Simulation summary

formula, symmetry, case, theory, remark, result, experimental value
CrCoP2, "P21/m, monoclinic", "(010)-oriented surface, film thickness 10.7 Å", PBEsol, -, surface energy 2.28 J/m², -
YLa2Sb2, "P4/mbm, tetragonal", "(101)-oriented surface, film thickness 7.7 Å", PET-OMat-S (machine-learned potential), -, surface energy 0.99 J/m², -
K2FrH3, "P-3m1, trigonal", "(11-20)-oriented surface, film thickness 8.3 Å", HSE06, -, distance between the film's outermost nuclei 7.024 Å; shortest distance between two atoms 2.677 Å, -
La4N2SSe2, "C2/m, monoclinic", "(010)-oriented surface, film thickness 8.0 Å", HSE06, -, ionization potential 3.91 eV, -
Sr2HgAsSb, Cmc21, "(100) surface, 4.6 Å film", HSE06, -, surface energy 0.63 J/m², -
Co2TiSc, "P4/mmm, tetragonal", -, PBEsol, -, volume 13.6 Å³ per atom, -
In5AlSb6, P-4m2, "neutral Sb-on-In antisite (site 2 of 3), 24-atom cell, from the pure elements", MS0, doubtful: it includes the strain energy of another functional's geometry, defect formation energy 1.57 eV, -
Sr2SbSnP, "P21/m, monoclinic", "(010)-oriented surface, film thickness 17.6 Å", r2SCAN+SOC, doubtful: it includes the strain energy of another functional's geometry, surface energy 0.62 J/m², -
ZrGeO4, P21/c, "(010) surface, 7.0 Å film", r2SCAN+rVV10, -, electron affinity 4.42 eV, -
In8P5Sb3, "Pm, monoclinic", "neutral phosphorus-on-antimony antisite (site 2 of 3), 32-atom host supercell, chemical potentials taken from the elemental phases", r2SCAN, -, defect formation energy -0.47 eV, -
wurtzite SiC, -, "palladium at the silicon position, site fraction 1/24", HSE06, -, calculated widest gap near the Fermi level 1.173 eV; calculated gap between filled and empty levels 1.145 eV; net spin moment of the cell 2 μB; largest spin moment on one atom 0.442 μB, "undoped SiC (2H, P63mc): band gap 3.2 eV"
CeTi2O6, P-31m, "(11-20) surface, 10.1 Å film", HSE12, -, calculated smallest direct gap 4.326 eV, bulk CeTi2O6 (C2/m): band gap 2.7 eV
Cu2ZnSnSe4, I-42m, "Co substituting for Cu, 1 in 8", r2SCAN+rVV10, "doubtful: the moment doesn't fit the electron count, so bands are partly filled on this k-mesh", calculated gap between filled and empty levels 0.000 eV, -
GaCu2Ca2, "C2/c, monoclinic", -, optB88-vdW, -, density of states within about 0.2 eV of the Fermi level 0.586 states/eV per atom, -
ScPS4, -, "titanium at the scandium position in a sheet, site fraction 1/6", HSE06, -, lattice constant a 6.219 Å; lattice constant b 6.513 Å; height between the outermost atoms 4.884 Å; mean distance from the doped site to its 7 nearest neighbours 2.612 Å; change in area per atom -0.689 %, -
AlAuNiHf, "P-3m1, trigonal", "neutral hafnium vacancy, 32-atom host supercell, chemical potentials taken from the elemental phases", r2SCAN, -, defect formation energy 3.38 eV, -